## ordered Ga0.375Al0.625P0.125As0.875 [Pm], uniaxial [001] strain of +0.8%
PET-OMAD-S (machine-learned potential) results
ΔE vs. the undeformed cell: 0.520 meV atom⁻¹
longitudinal stress in uniaxial tension (+) or compression (−): 0.910 GPa